Calculations on In randomly substituted for W in cubic W in #229 (12.0 per 100 lattice sites, atoms at rest, averaged over directions) with PBEsol + Kubo-Greenwood (remark: spin-orbit coupling, which is left out, would probably raise it) yield a residual resistivity ρ_0 of 141 uOhm cm and a ρ_res/c (c = defect concentration) of 12 μΩ cm per % of sites.